WC gives the (11-20) surface of Pb4SnS4Te in R3m (6.3 Å thick) (remark: doubtful: it includes the strain energy of another functional's geometry) a γ_surf of 0.48 J m-2.
vdW-DF predicts that the (11-20) surface of Ti4C2GeSn in P-6m2 (7.8 Å thick) (remark: doubtful: it includes the strain energy of another functional's geometry) has a γ_surf of 2.01 J m-2.
HSE06 gives the (001) surface of intermetallic HfPd8Al2 in Immm (12.2 Å thick) (remark: doubtful: it includes the strain energy of another functional's geometry) a γ_surf of 1.49 J m-2.
optB88-vdW predicts that the (010) surface of SrLaIr2Ge4 in Amm2 (4.4 Å film) (remark: doubtful: it includes the strain energy of another functional's geometry) has a γ_surf of 1.11 J m-2.
SevenNet-0 (machine-learned potential) gives the (11-20) surface of intermetallic RhCo2Ni in P3m1 (5.1 Å thick) a γ_surf of 2.17 J m-2.
HSE12s predicts that the (100) surface of intermetallic Ta3Pd in Cmmm (6.9 Å thick) (remark: doubtful: it includes the strain energy of another functional's geometry) has a γ_surf of 2.76 J m-2.
rev-vdW-DF2 predicts that the (100) surface of Bi2Se2Te in Immm (10.6 Å thick) (remark: doubtful: it includes the strain energy of another functional's geometry) has a γ_surf of 0.51 J m-2.
PET-OMAD-S (machine-learned potential) gives the (11-20) surface of intermetallic SrAl in R-3m (8.9 Å thick) a γ_surf of 0.66 J m-2.
r2SCAN gives the (010) surface of magnesium indium bromide (MgInBr3) in Pnma (3.9 Å thick) a γ_surf of 0.11 J m-2.
LDA predicts that the (010) surface of PbSnSTe in Cm (8.6 Å thick) (remark: doubtful: it includes the strain energy of another functional's geometry) has a γ_surf of 0.46 J m-2.
r²SCAN+SOC gives the (001) surface of intermetallic V3Ru in Cmcm (4.2 Å thick) a γ_surf of 2.98 J m-2.
PBEsol gives the (11-20) surface of B4PAsSb2 in R3m (5.2 Å thick) a γ_surf of 1.34 J m-2.